Calculated properties

| compound | space group | case | functional | remark | surface energy σ [J m-2] |
|---|---|---|---|---|---|
| Bi4As4O11S | P1 | (1-10) face | r2SCAN+D4 | perhaps lowered by a distortion | 0.5 |
| strontium lanthanum oxide (Sr21La6O26) | I4/mmm | (001) face | r2SCAN meta-GGA | - | 0.4 |